| formula | case | functional | remark | equilibrium charge state for EF = E_VBM of a-ZrO₂ [e] | defect charge state with the Fermi level at the conduction band edge of amorphous ZrO₂ [e] |
|---|---|---|---|---|---|
| V_O–H complex near the a-ZrO₂/a-Al₂O₃ interface | within non-crystalline ZrO₂, 0.6 Å from interface no. 1 | TASK | one site in one model; shallow levels aren't counted; the passivant doesn't stay bonded at the defect; a nearby site is lower; a lower state of another sort isn't counted; includes a wider rearrangement of the stack; its depth differs with its charge | 3 | -1 |